DFT results

Compound  System  Theory  Remark  Result
amorphous indium gallium zinc oxide with an atomic ratio of In:Ga:Zn = 4:1:1  random atom, undefected  LAK ΔSCF on r2SCAN geometries  not checked against measurements; a learned potential made the glass  core-level O 1s binding-energy shift (relative to its element's mean in the defect-free film, mean over 56 sites) 0.03 eV; core-level O 1s binding-energy shift (relative to its element's mean in the defect-free film, lowest of 56 sites) -0.86 eV; core-level O 1s binding-energy shift (relative to its element's mean in the defect-free film, highest of 56 sites) 0.93 eV; scatter (1σ) of the core-level O 1s binding-energy shift (over 56 sites) 0.36 eV; core-level O 1s binding-energy shift (relative to its element's mean in the defect-free film, mean over the 9 sites where it's bonded to 2 In and 1 Ga) 0.06 eV
hexagonal GeO₂  Y-Si pair (Y_{Ge}–Si_{Ge}), charge -1, atom: O with 1 Si at 1.58 Å and 1 Y at 2.10 Å, 1.6 Å from the defect  PBEsol ΔSCF on r2SCAN geometries  such values missed their lab check  core-level O 1s binding-energy shift (relative to the perfect crystal) -2.13 eV
amorphous ZrO2 on amorphous Al2O3  O atom (bonded to 3 Al at 1.73 to 1.88 Å; 1.8 Å from the defect's centre; 4.8 Å into the amorphous Al2O3 from the interface) at an O vacancy (charge +2; 4.2 Å into the amorphous Al2O3 from the interface) in a stack  HSE06 ΔSCF  atoms' shifts narrowly missed their lab check; one small model of the interface; includes a wider rearrangement of the stack; includes this model's interface dipole  core-level O 1s binding-energy shift (relative to the mean line inside the amorphous ZrO2 without the defect) 1.43 eV
bilayer of a-HfO₂ on top of a-In₃GaZn₂O₈  O atom (bonded to 3 Hf at 2.03 to 2.14 Å; 2.7 Å from the defect's centre; 4.0 Å into the amorphous HfO2 from the interface) at interstitial O (charge -2; 2.7 Å into the amorphous HfO2 from the interface) in a stack  r2SCAN ΔSCF on HSE06 geometries  atoms' shifts narrowly missed their lab check; one small model of the interface; includes a wider rearrangement of the stack; atoms move off their sites  core-level O 1s binding-energy shift (relative to the same atom without the defect) -1.00 eV
bilayer of a-Al₂O₃ on top of a-InGa₃Zn₂O₈  O atom (bonded to 3 Al at 1.78 to 1.83 Å; 4.1 Å from the defect's centre; 2.2 Å into the amorphous Al2O3 from the interface) at Sn on Ga's site with added H (charge 0; 1.1 Å into the amorphous InGa3Zn2O8 from the interface) in a stack  HSE06 ΔSCF  atoms' shifts narrowly missed their lab check; one small model of the interface  core-level O 1s binding-energy shift (relative to the same atom without the defect) -0.09 eV
monoclinic HfO₂  Cu-Zr pair (Cuᵢ–Zr_{Hf}), charge +1, atom: O with 1 Cu at 1.97 Å, 2 Hf at 2.14 to 2.16 Å and 1 Zr at 2.15 Å, 2.0 Å from the defect  r2SCAN ΔSCF  such values missed their lab check  core-level O 1s binding-energy shift (relative to the same site in the perfect crystal) 0.59 eV; core-level O 1s binding-energy shift (relative to the mean over O's sites in the perfect crystal) 0.34 eV; initial-state part of the O 1s shift (relative to the same site in the perfect crystal) 0.78 eV; final-state (screening) part of the O 1s shift (relative to the same site in the perfect crystal) -0.19 eV
amorphous InGaO_x (In/Ga = 1/5)  O atom (neighbours Ga at 1.88 Å (which has 5 O), Ga at 1.96 Å (5 O), In at 2.19 Å (6 O), In at 2.33 Å (6 O)), melt-quench model no. 4, without defects  HSE06 ΔSCF on r2SCAN geometries  not checked against measurements; a learned potential made the glass  core-level O 1s binding-energy shift (relative to its element's mean in the defect-free film) 0.02 eV
4H-SiC  O-Ti pair (Oᵢ–Ti_{Si}), 4H polytype, charge 0, on the C site with 4 Si at 1.88 to 1.90 Å and the Si site with 4 C at 1.88 to 1.89 Å, atom: O with 1 C at 1.41 Å, 1 Si at 1.62 Å and 1 Ti at 1.91 Å, part of the defect  HSE06 ΔSCF on r2SCAN geometries  such values missed their lab check  core-level O 1s binding-energy shift (relative to O on C's site at charge +2) -1.49 eV
SiO₂ on (001) silicon  O atom (bonded to 2 Si at 1.63 to 1.65 Å with an angle of 135°; 3.3 Å from the defect's centre; 0.2 Å into the amorphous SiO2 from the interface) at a Si dangling bond (backed by three Si, a centre of the Pb family) (charge 0; spin moment 1 μB; 1.0 Å into the Si from the interface) in a stack  r2SCAN ΔSCF on HSE06 geometries  atoms' shifts narrowly missed their lab check; one small model of the interface; the mean of any spin-split line  core-level O 1s binding-energy shift (relative to the same atom without the defect) -0.10 eV
SiO₂/Si₀.₅Ge₀.₅(001) stack with the Si₀.₅Ge₀.₅ coherently strained to silicon  O atom (bonded to 2 Si at 1.63 to 1.65 Å with an angle of 132°; 3.3 Å from the defect's centre; 1.8 Å into the amorphous SiO2 from the interface) at an O vacancy (charge 0; 0.4 Å into the Si0.5Ge0.5 from the interface) in a stack  PBEsol ΔSCF on HSE06 geometries  atoms' shifts narrowly missed their lab check; one small model of the interface; the alloy is an ordered stand-in  core-level O 1s binding-energy shift (relative to the same atom without the defect) 0.03 eV; initial-state part of the O 1s shift (relative to the same atom without the defect) 0.06 eV; final-state (screening) part of the O 1s shift (relative to the same atom without the defect) -0.03 eV
amorphous InGaO_x (In/Ga = 1/2)  O atom (neighbours Ga at 1.89 Å (which has 4 O), Ga at 1.91 Å (4 O), Ga at 1.92 Å (4 O); 1.83 Å from the defect) at an O vacancy holding one H (charge +1; as H on metal; the missing O was bonded to 1 In and 3 Ga; nearest metals Ga at 1.9 Å, Ga at 1.9 Å, Ga at 2.2 Å, In at 2.3 Å and Ga at 3.4 Å)  r2SCAN ΔSCF  not checked against measurements; a learned potential made the glass; without the cell's charged background, about 0.2 eV higher per unit of positive charge  core-level O 1s binding-energy shift (relative to its element's mean in the defect-free film) 1.06 eV
orthorhombic Hf₀.₅Zr₀.₅O₂(100) film on an amorphous SiO₂ substrate  O atom (bonded to 1 Si at 1.64 Å, 1 Hf at 2.16 Å and 1 Zr at 2.21 Å; 3.0 Å from the defect's centre; 0.1 Å into the orthorhombic Hf0.5Zr0.5O2 from the interface) at an O vacancy with added H (charge +1; 0.8 Å into the orthorhombic Hf0.5Zr0.5O2 from the interface) in a stack  r2SCAN ΔSCF on HSE06 geometries  atoms' shifts narrowly missed their lab check; one small model of the interface; the alloy is an ordered stand-in  core-level O 1s binding-energy shift (relative to the same atom without the defect) 0.34 eV
bilayer of a-HfO₂ on top of a-InGaZn₄O₇  O atom (bonded to 1 H at 0.99 Å, 1 Zn at 2.01 Å and 1 In at 2.10 Å; bonded to the added H; 5.0 Å into the amorphous InGaZn4O7 from the interface) at Hf on Zn's site with added H (charge +3; 3.5 Å into the amorphous InGaZn4O7 from the interface) in a stack  HSE06 ΔSCF  atoms' shifts narrowly missed their lab check; one small model of the interface; includes a wider rearrangement of the stack  core-level O 1s binding-energy shift (relative to the mean line inside the amorphous InGaZn4O7 without the defect) 1.31 eV
bilayer of a-HfO₂ on top of a-SiO₂  O atom (bonded to 3 Hf at 2.03 to 2.11 Å; 2.5 Å from the defect's centre; 3.4 Å into the amorphous HfO2 from the interface) at interstitial O (charge -2; 2.8 Å into the amorphous HfO2 from the interface) in a stack  HSE06 ΔSCF  atoms' shifts narrowly missed their lab check; one small model of the interface; includes a wider rearrangement of the stack; atoms move off their sites  core-level O 1s binding-energy shift (relative to the mean line inside the amorphous HfO2 without the defect) -0.65 eV
amorphous indium gallium zinc oxide with an atomic ratio of In:Ga:Zn = 3:1:1  random atom, undefected  r2SCAN ΔSCF  not checked against measurements; a learned potential made the glass  core-level O 1s binding-energy shift (relative to its element's mean in the defect-free film, mean over the 5 sites where it's bonded to 2 In and 2 Zn) -0.35 eV; core-level O 1s binding-energy shift (relative to its element's mean in the defect-free film, mean over the 9 sites where it's bonded to 3 In) -0.37 eV; core-level O 1s binding-energy shift (relative to its element's mean in the defect-free film, mean over the 9 sites where it's bonded to 3 In and 1 Ga) 0.30 eV; core-level O 1s binding-energy shift (relative to its element's mean in the defect-free film, mean over the 5 sites where it's bonded to 3 In and 1 Zn) -0.08 eV; core-level O 1s binding-energy shift (relative to its element's mean in the defect-free film, mean over the 6 sites where it's bonded to 4 In) 0.01 eV; core-level Zn 2p binding-energy shift (relative to its element's mean in the defect-free film, mean over 16 sites) 0.11 eV
SiO₂/GaN structure with polar interfaces  O atom (bonded to 1 H at 0.97 Å, 1 Si at 1.69 Å and 1 Ga at 1.95 Å; bonded to the added H; 2.9 Å into the amorphous SiO2 from the interface at the N face (000-1) of GaN) at interstitial H (charge +1; 3.4 Å into the amorphous SiO2 from the interface at the N face (000-1) of GaN) in a stack  r2SCAN ΔSCF on HSE06 geometries  atoms' shifts narrowly missed their lab check; one small model of the interface  core-level O 1s binding-energy shift (relative to the mean line inside the amorphous SiO2 without the defect) 2.21 eV
low-density a-InGaZnO₄ (ρ = 5.24 g/cm³)  O atom (neighbours Ga at 1.84 Å (which has 4 O), Zn at 1.87 Å (3 O), Zn at 1.90 Å (3 O); 3.25 Å from the defect) at an O vacancy with one H 2.5 Å away (charge -1; as H on metal; the missing O was bonded to 1 In and 2 Zn; the metals nearest to the vacant site are Zn at 1.2 Å, In at 1.9 Å, Zn at 2.8 Å, Ga at 3.1 Å and Ga at 3.4 Å)  r2SCAN ΔSCF  not checked against measurements; a learned potential made the glass; metals trap two of the electrons, and in HSE06 such forms are almost never as stable as charge +1; without the cell's charged background, about 0.2 eV higher per unit of positive charge  core-level O 1s binding-energy shift (relative to its element's mean in the defect-free film) 0.81 eV
amorphous ZrO2 between TiN(001) electrodes with 5.2 more O per nm²  added O atom (bonded to 6 Ti at 2.19 to 2.21 Å; 4.3 Å into the electrode from the electrode's outer plane) at O on N's site (4.3 Å into the electrode from the electrode's outer plane) in a stack  LAK ΔSCF on r2SCAN geometries  atoms' shifts narrowly missed their lab check; one small model of the interface; the shift's zero is unsure by a few tenths of an eV; includes this model's interface dipole  core-level O 1s binding-energy shift (relative to the mean line 3 to 5.5 Å from the metal in the amorphous ZrO2 without the defect) 1.62 eV
clean Cu(100)  O atom (bonded to C, and to Cu of the surface; accepting an H bond from O) of intact adsorbed hexafluoroacetylacetone (enol), coverage 0.99 × 10¹⁴ cm⁻²  PBEsol ΔSCF on r2SCAN+rVV10 geometries  not checked against measurements  core-level O 1s binding-energy shift (relative to O bonded to C in gaseous Hhfac, after adding the adsorbate-free surface's work function) -3.43 eV
bare, unpassivated (001) surface of the monoclinic polymorph of ZrO₂  O atom (in ClMoO2; bonded to Mo, and to Zr of the surface; O-Mo 1.77 Å, O-surface Zr 2.20 Å) of reacted MoO2Cl2 (split into ClMoO2 (on O and Zr) and Cl (on Zr)), coverage 0.93 × 10¹⁴ cm⁻²  HSE06 ΔSCF on r2SCAN+rVV10 geometries  not checked against measurements; the surface is metastable, as it has a lower form; other products may be lower  core-level O 1s binding-energy shift (relative to O bonded to Mo in gaseous MoO2Cl2) -2.17 eV
amorphous In-Ga-Zn oxide (In:Ga:Zn = 1:1:2)  O atom (of those within 4 Å) whose 1s level changes most at an O vacancy (charge 0)  HSE06 ΔSCF on r2SCAN geometries  not checked against measurements; a learned potential made the glass; some sites may ionize in a larger cell; some sites aren't minima in HSE06; some sites include a lasting rearrangement of the glass  core-level O 1s binding-energy shift (relative to its element's mean in the defect-free film, mean over the 3 sites where it's bonded to 1 In, 1 Ga and 1 Zn) -0.17 eV; core-level O 1s binding-energy shift (relative to its element's mean in the defect-free film, mean over the 7 sites where it's bonded to 1 In, 1 Ga and 2 Zn) 0.04 eV
amorphous InGaO_x (In/Ga = 2/1)  O atom (neighbours Ga at 1.85 Å (which has 4 O), In at 2.14 Å (5 O), In at 2.32 Å (6 O), In at 2.33 Å (6 O)), melt-quench model no. 6, without defects  HSE06 ΔSCF on r2SCAN geometries  not checked against measurements; a learned potential made the glass  core-level O 1s binding-energy shift (relative to its element's mean in the defect-free film) 0.18 eV
amorphous indium gallium zinc oxide with an atomic ratio of In:Ga:Zn = 3:2:1  O atom (neighbours Zn at 2.09 Å (which has 3 O), In at 2.11 Å (5 O), In at 2.11 Å (5 O), In at 2.33 Å (6 O); 2.56 Å from the defect) at interstitial H (charge -1; as H on metal; nearest metals Zn at 1.6 Å, In at 1.9 Å, In at 2.8 Å, Ga at 3.1 Å and In at 3.4 Å)  HSE06 ΔSCF on r2SCAN geometries  not checked against measurements; a learned potential made the glass; usually not the lowest form at this charge; includes a lasting rearrangement of the glass; without the cell's charged background, about 0.2 eV higher per unit of positive charge  core-level O 1s binding-energy shift (relative to its element's mean in the defect-free film) 0.13 eV
bare TiN(100)  O atom (bonded to C and Si, and to Ti of the surface; O-C 1.43 Å, O-Si 1.70 Å, O-surface Ti 2.21 Å) of intact adsorbed Si(OEt)4, coverage 0.86 per nm²  PBEsol ΔSCF on r2SCAN+rVV10 geometries  not checked against measurements; the hole is probably overscreened in this small cell  core-level O 1s binding-energy shift (relative to O bonded to C and Si in gaseous Si(OEt)4, after adding the adsorbate-free surface's work function) -1.35 eV